Calculated properties

formula, space group, case, theory, remark, result
Pb3SeSi, Imma, -, SCAN, doubtful: it includes the strain energy of another functional's geometry, enthalpy of formation 0.15 eV/atom
CsPZn, P-6m2, -0.8% uniaxial strain along [1-100], r²SCAN+D3(BJ), -, hole effective mass (harmonic mean over directions) 0.284 m₀; strain energy per atom 0.546 meV atom⁻¹; axial stress under uniaxial loading (tensile positive) -0.774 GPa
HgPb3S5Sn, R3m, -, r²SCAN, -, mean atomic volume 25.0 A^3/atom
Y3PdCd2, P-3m1, -, r²SCAN, -, electronic density of states near the Fermi level (within about 0.2 eV) 0.541 states/eV per atom
Lu2OSn, P4/nmm, -, HSE, -, theoretical electronic band gap 0.00 eV
Na2LiNiH6, Fm-3m, -, r²SCAN, -, lattice constant a 7.027 Å; ρ 2.252 g/cm³; mean nearest-neighbor separation 1.791 Å; d_min(Na–first shell) 2.492 Å; d_max from Na to its first coordination shell 2.492 Å
ordered Ta0.75Nb0.25Ru, I4/mmm, -, vdW-DF3-opt2, -, electronic density of states near the Fermi level (within about 0.2 eV) 0.839 states/eV per atom
MnTe4Ti, C2/m, +1.6% biaxial strain in the (100) plane, r²SCAN+rVV10, -, d_max from Mn to its first coordination shell 2.759 Å; ε⊥ (normal to the (100) plane) -1.931 %
Ag3AsS4, Pmn21, +6.75% shear strain between [100] and [010], r²SCAN50, -, theoretical minimum vertical band gap 4.362 eV
Ba7Y3C2, Cmmm, -, GGA-PBEsol, -, electronic density of states near the Fermi level (within about 0.4 eV) 1.625 states/eV per atom
Fe4GaSc5, P4/mmm, -, PET-OMat-S (machine-learned potential), -, mean atomic volume 16.4 A^3/atom
AuK5P2, R-3m, -, GGA-PBEsol, -, frequency of the lowest Γ-point optical mode (negative values denote imaginary frequencies) 50.95 cm-1
Ti6NbAl5, P2/m, at 8 GPa, WC, -, electronic density of states near the Fermi level (within about 0.4 eV) 0.790 states/eV per atom
Br7CuRb2, I4/mmm, -, vdW-DF-C09, doubtful: the gap is so narrow that the bands may be inverted, conduction-band effective mass 0.27 m₀
ordered Sr0.75Ca0.25O, Cmmm, -, MACE-MPA-0 (machine-learned potential), -, frequency of the lowest Γ-point optical mode (negative values denote imaginary frequencies) 103.7 cm-1
Zr2TiRh3, Immm, +1.5% uniaxial strain along [001], r²SCAN, -, electronic density of states near the Fermi level (within about 0.2 eV) 0.414 states/eV per atom; strain energy per atom 1.849 meV atom⁻¹; axial stress under uniaxial loading (tensile positive) 2.518 GPa